crystal; space group; system; method; remark; result
Ba1 Ga2 O8 Si2; C2/c; O-site N (NO), 8f (0.14, 0.12, 0.73); DFT-HSE06; -; "donor level (0/+1) above Ev 1.38 eV; donor level (0/+1) below Ec 4.62 eV; acceptor level (-1/0) above Ev 3.18 eV; acceptor level (-1/0) below Ec 2.82 eV"
zinc-blende cadmium(II) telluride; -; interstitial S diffusion, q=0; RPA+ on r²SCAN's orbitals; "The final single points moved r2SCAN's barrier by +0.14 eV, so it depends on the k-points, or on which electronic state a run finds; this method missed its lab check"; three-dimensional diffusion barrier 0.44 eV
Ca6 Ga1 N5; P6_3/mcm; antisite N on the Ga sublattice (NGa); DFT-HSE06; further charges may be stable; "double donor level (+1/+2) above Ev 1.53 eV; double donor level (+1/+2) below Ec 0.10 eV; donor level (0/+1) above Ev 1.60 eV; donor level (0/+1) below Ec 0.03 eV"
Ag1 As2 Ga3 Se2; P-4m2; As-site C (CAs); DD-RSH-CAM; -; "acceptor level (-1/0) above Ev 0.05 eV; acceptor level (-1/0) below Ec 1.14 eV"